Simulation summary

SrNiAgGa (space group R3m) / MACE-MPA-0 (machine-learned potential) / ΔHf -0.28 eV atom⁻¹
VRuIrPt (space group Pmmm) / GGA-PBEsol / ΔHf -0.41 eV atom⁻¹
HfSnS4 (space group I-4) / PET-MAD-S 1.6+D3(BJ) (machine-learned potential) / ΔHf -0.96 eV atom⁻¹
Rb3VSe4 (space group I-43m) / r²SCAN / ΔHf -1.22 eV atom⁻¹
VTaP2 (space group Pmc2_1) / GGA-PBEsol / ΔHf -0.88 eV atom⁻¹
RhCdAuZn3 (space group I4/mmm) / rev-vdW-DF2 (remark: doubtful: it includes the strain energy of another functional's geometry) / ΔHf -0.20 eV atom⁻¹
HfRh2Zn (space group P4/mmm) / PET-MAD-S 1.6 (machine-learned potential) / ΔHf -0.86 eV atom⁻¹
BaSrCuAs2 (space group Cmc2_1) / PBEsol+D3(BJ) (remark: doubtful: it includes the strain energy of another functional's geometry) / ΔHf -0.78 eV atom⁻¹
Al4CS2O2 (space group Cmc2_1) / MACE-MPA-0+D3(BJ) (machine-learned potential) / ΔHf -1.54 eV atom⁻¹
ScTl2InCl6 (space group R3) / GGA-PBEsol / ΔHf -1.44 eV atom⁻¹
TaNbRu4Rh2 (space group P4/mmm) / r²SCAN / ΔHf -0.33 eV atom⁻¹
InAl2N3 (space group P3m1) / GGA-PBEsol / ΔHf -0.88 eV atom⁻¹
TaWMoN3 (space group R3) / MS-PBEl (remark: doubtful: it includes the strain energy of another functional's geometry) / ΔHf -0.37 eV atom⁻¹
BaIn2Se4 (space group I422) / GGA-PBEsol / ΔHf -1.00 eV atom⁻¹
K2TiH5 (space group P4/mmm) / HSE (remark: doubtful: it includes the strain energy of another functional's geometry) / ΔHf -0.16 eV atom⁻¹
Mg2CdS2Se (space group Cmc2_1) / PET-OMat-S (machine-learned potential) / ΔHf -1.13 eV atom⁻¹
ordered YSb0.2As0.8 (space group Immm) / LDA (remark: doubtful: it includes the strain energy of another functional's geometry) / ΔHf -1.53 eV atom⁻¹
LuScO2 (space group R-3m) / HSE / ΔHf -3.03 eV atom⁻¹
Ba3STe2 (space group I4/mmm) / PET-MAD-S 1.6 (machine-learned potential) / ΔHf -2.22 eV atom⁻¹
RbZnInBr6 (space group P312) / r²SCAN+D3(BJ)+SOC / ΔHf -1.40 eV atom⁻¹
Cd2CuZnO4 (space group P-42m) / MS-B86bl / ΔHf -0.78 eV atom⁻¹
BiTaO4 (space group I41/amd) / MS1 / ΔHf -2.11 eV atom⁻¹
BaRh6Si4 (space group P-6m2) / r²SCAN+SOC / ΔHf -0.83 eV atom⁻¹
HfRh2Cu (space group P4/mmm) / PET-OMat-S (machine-learned potential) / ΔHf -0.67 eV atom⁻¹